WMo2ReS8, 2D slab; LDA; density of states within about 0.2 eV of the Fermi energy 0.378 states/eV per atom
AgZn5 in Cmmm, -2.25% uniaxial strain along [010]; r²SCAN; density of states within about 0.2 eV of the Fermi energy 0.291 states/eV per atom; elastic strain energy 2.169 meV per atom; uniaxial stress (tension positive) -1.434 GPa